Calculations on ScPd2Sb (space group Fm-3m) with MACE-MPA-0 (machine-learned potential) (remark: doubtful: the cell is unstable against strain in DFT) yield a G_VRH of 19.62 GPa, a Hill-averaged Young's modulus of 55.73 GPa, a single-crystal elastic constant C11 of 119.2 GPa, a single-crystal elastic constant C12 of 115.9 GPa, a single-crystal elastic constant C44 of 57.70 GPa and an isotropic Poisson ratio (VRH) of 0.421.

With DFT-PBEsol, we obtain for cubic Nb6MnMg (space group Pm-3) a G_VRH of 59.78 GPa, a Hill-averaged Young's modulus of 160.9 GPa, a single-crystal elastic constant C11 of 321.6 GPa, a single-crystal elastic constant C12 of 100.3 GPa, a single-crystal elastic constant C44 of 38.57 GPa and an isotropic Poisson ratio (VRH) of 0.346.

Calculations on tetragonal HfMgTi2Sb2 (space group I4mm) with DFT-PBEsol yield a G_VRH of 28.63 GPa, a Hill-averaged Young's modulus of 77.85 GPa, a single-crystal elastic constant C11 of 121.5 GPa, a single-crystal elastic constant C12 of 71.84 GPa, a single-crystal elastic constant C13 of 68.93 GPa and a single-crystal elastic constant C33 of 182.6 GPa.

Calculations on hexagonal CrV2WN4 (space group P-6m2) with PET-OMat-S (machine-learned potential) yield a G_VRH of 210.0 GPa, a Hill-averaged Young's modulus of 522.3 GPa, a single-crystal elastic constant C11 of 611.6 GPa, a single-crystal elastic constant C12 of 181.6 GPa, a single-crystal elastic constant C13 of 168.1 GPa and a single-crystal elastic constant C33 of 819.9 GPa.

With PET-OMAD-S (machine-learned potential), we obtain for rhombohedral TiNb2WC4 (space group R3m) a G_VRH of 147.8 GPa, a Hill-averaged Young's modulus of 377.9 GPa, a single-crystal elastic constant C11 of 474.0 GPa, a single-crystal elastic constant C12 of 169.2 GPa, a single-crystal elastic constant C13 of 208.0 GPa and a single-crystal elastic constant C33 of 434.8 GPa.

With MACE-MPA-0 (machine-learned potential), we obtain for tetragonal Co2WAl3 (space group P-4m2) a G_VRH of 54.34 GPa, a Hill-averaged Young's modulus of 144.7 GPa, a single-crystal elastic constant C11 of 234.1 GPa, a single-crystal elastic constant C12 of 105.9 GPa, a single-crystal elastic constant C13 of 94.96 GPa and a single-crystal elastic constant C33 of 227.3 GPa.

Calculations on monoclinic Li2HgSnSSe3 (space group Cm) with PET-OMAD-S (machine-learned potential) yield a G_VRH of 12.64 GPa, a Hill-averaged Young's modulus of 33.79 GPa, an isotropic Poisson ratio (VRH) of 0.336, a longitudinal sound speed in the polycrystalline material of 3.186 km s⁻¹, a S-wave velocity of the polycrystalline material of 1.583 km s⁻¹ and a Debye temperature derived from elastic moduli of 181.4 K.

With MACE-MPA-0 (machine-learned potential), we obtain for Hf2Ni3Cu3 (space group R32) a G_VRH of 29.54 GPa, a Hill-averaged Young's modulus of 83.14 GPa, a single-crystal elastic constant C11 of 179.7 GPa, a single-crystal elastic constant C12 of 115.3 GPa, a single-crystal elastic constant C13 of 142.9 GPa and a single-crystal elastic constant C33 of 206.9 GPa.

With rVV10, we obtain for CSe2 (space group P42/mnm) a G_VRH of 2.14 GPa, a Hill-averaged Young's modulus of 5.88 GPa, a single-crystal elastic constant C11 of 8.41 GPa, a single-crystal elastic constant C12 of 7.07 GPa and a single-crystal elastic constant C13 of 7.88 GPa.

Calculations on Na2FeSnSe4 (space group I-4) with MACE-MPA-0 (machine-learned potential) (remark: not the ground state) yield a G_VRH of 5.32 GPa, a Hill-averaged Young's modulus of 14.83 GPa, a single-crystal elastic constant C11 of 47.70 GPa, a single-crystal elastic constant C12 of 25.27 GPa, a single-crystal elastic constant C13 of 25.72 GPa and a single-crystal elastic constant C33 of 20.91 GPa.

Calculations on orthorhombic PbCd2SnSe4 (space group Fmmm) with PET-OMAD-S (machine-learned potential) yield a G_VRH of 22.75 GPa, a Hill-averaged Young's modulus of 60.41 GPa, a maximum zone-centre vibrational frequency of the computational cell of 158.5 1/cm, an E − E(Pmmm ordering) of -25.32 meV atom⁻¹, an isotropic Poisson ratio (VRH) of 0.328 and a longitudinal sound speed in the polycrystalline material of 3.494 km s⁻¹.

Calculations on NiCu10Al3 (space group P3m1) with PET-OMat-S (machine-learned potential) yield a G_VRH of 51.02 GPa, a Hill-averaged Young's modulus of 135.4 GPa, a single-crystal elastic constant C11 of 188.0 GPa, a single-crystal elastic constant C12 of 103.2 GPa, a single-crystal elastic constant C13 of 88.01 GPa and a single-crystal elastic constant C33 of 241.1 GPa.

With PET-MAD-S 1.6 (machine-learned potential), we obtain for rhombohedral Au2AsSe (space group R-3m) a G_VRH of 18.63 GPa, a Hill-averaged Young's modulus of 52.51 GPa, a single-crystal elastic constant C11 of 119.7 GPa, a single-crystal elastic constant C12 of 72.65 GPa, a single-crystal elastic constant C13 of 93.91 GPa and a single-crystal elastic constant C33 of 111.6 GPa.

Calculations on V3C (space group Pmmn) with PET-OMAD-S (machine-learned potential) yield a G_VRH of 103.7 GPa, a Hill-averaged Young's modulus of 265.9 GPa, a total energy with respect to the Cmcm structure of 55.76 meV atom⁻¹, an isotropic Poisson ratio (VRH) of 0.283, a longitudinal sound speed in the polycrystalline material of 7.506 km s⁻¹ and a S-wave velocity of the polycrystalline material of 4.131 km s⁻¹.

Calculations on CrMnCo4Al2 (space group P4/mmm) with DFT-PBEsol yield a G_VRH of 101.5 GPa, a Hill-averaged Young's modulus of 263.6 GPa, a single-crystal elastic constant C11 of 393.7 GPa, a single-crystal elastic constant C12 of 81.13 GPa, a single-crystal elastic constant C13 of 180.6 GPa and a single-crystal elastic constant C33 of 289.4 GPa.

Calculations on monoclinic Cd3Mg2STe4 (space group Cm) with DFT-PBEsol yield a G_VRH of 13.57 GPa, a Hill-averaged Young's modulus of 36.74 GPa, an isotropic Poisson ratio (VRH) of 0.354, a longitudinal sound speed in the polycrystalline material of 3.504 km s⁻¹ and a S-wave velocity of the polycrystalline material of 1.667 km s⁻¹.

Calculations on tetragonal Ta5Se4 (space group I4/m) with PET-OMAD-S (machine-learned potential) yield a G_VRH of 72.81 GPa, a Hill-averaged Young's modulus of 186.6 GPa, a single-crystal elastic constant C11 of 217.4 GPa, a single-crystal elastic constant C12 of 96.78 GPa, a single-crystal elastic constant C13 of 103.3 GPa and a single-crystal elastic constant C33 of 240.8 GPa.

Calculations on tetragonal Au3Pd (space group I4/mmm) (same cell size and shape as Au3Cu) with EAM (force field) yield a G_VRH of 43.32 GPa, a Hill-averaged Young's modulus of 121.4 GPa, a single-crystal elastic constant C11 of 237.1 GPa, a single-crystal elastic constant C12 of 189.5 GPa, a single-crystal elastic constant C13 of 187.3 GPa and a single-crystal elastic constant C33 of 231.2 GPa.

With PET-OMat-S (machine-learned potential), we obtain for orthorhombic Co4CuRhAl2 (space group Cmmm) a G_VRH of 57.64 GPa, a Hill-averaged Young's modulus of 154.3 GPa, an isotropic Poisson ratio (VRH) of 0.338, a longitudinal sound speed in the polycrystalline material of 5.471 km s⁻¹, a S-wave velocity of the polycrystalline material of 2.704 km s⁻¹ and a Debye temperature derived from elastic moduli of 394.6 K.

Calculations on SnGe4Si7 (space group P3m1) with GFN1-xTB (tight binding) yield a G_VRH of 35.49 GPa, a Hill-averaged Young's modulus of 92.23 GPa, a single-crystal elastic constant C11 of 128.3 GPa, a single-crystal elastic constant C12 of 54.82 GPa, a single-crystal elastic constant C13 of 44.49 GPa and a single-crystal elastic constant C33 of 145.5 GPa.

With PET-MAD-S 1.6+D3(BJ) (machine-learned potential), we obtain for tetragonal Cs2SnCl4I2 (space group I4/mmm) a G_VRH of 7.73 GPa, a Hill-averaged Young's modulus of 19.64 GPa, a single-crystal elastic constant C11 of 25.69 GPa, a single-crystal elastic constant C12 of 7.93 GPa, a single-crystal elastic constant C13 of 11.18 GPa and a single-crystal elastic constant C33 of 17.47 GPa.

With PET-OMAD-S (machine-learned potential), we obtain for tetragonal ScPt5Sn2 (space group I4/mmm) a G_VRH of 33.59 GPa, a Hill-averaged Young's modulus of 94.29 GPa, a single-crystal elastic constant C11 of 215.7 GPa, a single-crystal elastic constant C12 of 135.5 GPa, a single-crystal elastic constant C13 of 145.7 GPa and a single-crystal elastic constant C33 of 182.7 GPa.

Calculations on tetragonal Mn3AuN (space group P-4m2) with MACE-MPA-0 (machine-learned potential) yield a G_VRH of 71.74 GPa, a Hill-averaged Young's modulus of 180.8 GPa, an isotropic Poisson ratio (VRH) of 0.260, a longitudinal sound speed in the polycrystalline material of 4.718 km s⁻¹, a S-wave velocity of the polycrystalline material of 2.685 km s⁻¹ and a Debye temperature derived from elastic moduli of 382.5 K.

Calculations on AgCd2AlS4 (space group Ama2) with SevenNet-0 (machine-learned potential) yield a G_VRH of 12.72 GPa, a Hill-averaged Young's modulus of 35.00 GPa, a maximum zone-centre vibrational frequency of the computational cell of 399.0 1/cm, an E − E(I-42m ordering) of 61.95 meV atom⁻¹, an isotropic Poisson ratio (VRH) of 0.376 and a longitudinal sound speed in the polycrystalline material of 3.901 km s⁻¹.

Calculations on tetragonal CaCoPtSi2 (space group I-4m2) with SevenNet-0 (machine-learned potential) yield a G_VRH of 38.19 GPa, a Hill-averaged Young's modulus of 103.6 GPa, a single-crystal elastic constant C11 of 169.1 GPa, a single-crystal elastic constant C12 of 83.35 GPa, a single-crystal elastic constant C13 of 99.10 GPa and a single-crystal elastic constant C33 of 178.6 GPa.

With DFT-r2SCAN, we obtain for cubic Pb7SnSe8 (space group Fm-3m) (same cell size and shape as Pb7SnS8) a G_VRH of 35.04 GPa, a Hill-averaged Young's modulus of 91.46 GPa, a single-crystal elastic constant C11 of 199.0 GPa, a single-crystal elastic constant C12 of 17.72 GPa, a single-crystal elastic constant C44 of 16.19 GPa and an isotropic Poisson ratio (VRH) of 0.305.

Calculations on RhCd3Cu4 (space group I4/mmm) (on the lattice of RhAu3Cu4) with MACE-MPA-0 (machine-learned potential) yield a G_VRH of 42.69 GPa, a Hill-averaged Young's modulus of 116.7 GPa, a single-crystal elastic constant C11 of 195.0 GPa, a single-crystal elastic constant C12 of 104.2 GPa, a single-crystal elastic constant C13 of 139.5 GPa and a single-crystal elastic constant C33 of 160.3 GPa.

Calculations on tetragonal Cr2PdCu (space group P4/mmm) with PET-OMat-S (machine-learned potential) yield a G_VRH of 90.91 GPa, a Hill-averaged Young's modulus of 239.0 GPa, a maximum zone-centre vibrational frequency of the computational cell of 282.0 1/cm and an isotropic Poisson ratio (VRH) of 0.315.

With PET-OMat-S (machine-learned potential), we obtain for tetragonal CsFe2P2 (space group I4/mmm) a G_VRH of 33.92 GPa, a Hill-averaged Young's modulus of 81.67 GPa, a single-crystal elastic constant C11 of 114.0 GPa, a single-crystal elastic constant C12 of 26.34 GPa, a single-crystal elastic constant C13 of 20.85 GPa and a single-crystal elastic constant C33 of 65.23 GPa.

Calculations on YOBr (space group R-3m) (on the lattice of YOCl) with PET-OMAD-S+D3(BJ) (machine-learned potential) yield a G_VRH of 41.74 GPa, a Hill-averaged Young's modulus of 109.3 GPa, a single-crystal elastic constant C11 of 161.2 GPa, a single-crystal elastic constant C12 of 78.08 GPa, a single-crystal elastic constant C13 of 60.79 GPa and a single-crystal elastic constant C33 of 141.0 GPa.

With MACE-MPA-0 (machine-learned potential), we obtain for cubic CaPbGe2O6 (space group Fm-3m) a G_VRH of 99.52 GPa, a Hill-averaged Young's modulus of 250.4 GPa, a single-crystal elastic constant C11 of 257.5 GPa, a single-crystal elastic constant C12 of 130.3 GPa, a single-crystal elastic constant C44 of 134.4 GPa and an isotropic Poisson ratio (VRH) of 0.258.

Calculations on orthorhombic CoRu2 (space group Cmcm) with MACE-MPA-0 (machine-learned potential) yield a G_VRH of 160.8 GPa, a Hill-averaged Young's modulus of 404.4 GPa, an isotropic Poisson ratio (VRH) of 0.258, a longitudinal sound speed in the polycrystalline material of 6.656 km s⁻¹, a S-wave velocity of the polycrystalline material of 3.802 km s⁻¹ and a Debye temperature derived from elastic moduli of 535.0 K.